Nb4Ga2C (Fd-3m), (211) surface
functional: DFT (r2SCAN)
surface energy γ: 2.30 J m-2

C4O2N10 (P21/c)
functional: r2SCAN+rVV10
K$_{0}$: 9 GPa